Computed values

a free-standing (112) film of 8 cation layers cut from tetragonal (P42/nmc) HfO2, indexed on a 3.6 × 3.6 × 5.2 Å cell, with 1 NH3 taken up on each face per 36 Å² cell
functional: r2SCAN+rVV10
remark: not checked against measurements; it may have no barrier to the lower form; only metastable
magnitude of the surface shear stress along the 5.04 Å cell edge: 0.76 N/m